First-principles data

| Crystal | Theory | Transition-state N–C bond length for the bond being broken [angstrom] | Absolute value of the transition-state imaginary frequency, frozen slab [cm^-1] | net adsorbate charge at the transition state from Bader analysis [e] | ZPE(TS) − ZPE(reactant state) [eV] |
|---|---|---|---|---|---|
| dissociation of adsorbed CH3CNCH(CH2)CH2 into adsorbed CH2CH(CH2)N and CH3C on the Al-terminated NiAl(100) surface | rev-vdW-DF2 | 2.24 | 245 | -3.77 | -0.09 |